Task: estimate the DFT (PBEsol) result for the band of the antisymmetric Si-Cl stretch of Cl bonded to Si (mixed with the skeletal bend at Si bonded to C, two Cl and O; one mode per cell) at the reacting site after the step O-H* + Si(nPr)Cl3 → O-Si(nPr)Cl2* + HCl on amorphous SiO₂ with 4.1 OH/nm² (computational cell 1.5 nm² in area) (remark: not checked against measurements; one small patch, and a learned potential made the glass; the product may have lower forms; rough, from few k-points).
Answer: infrared intensity per cell, sum of the two in-plane polarizations 73 km/mol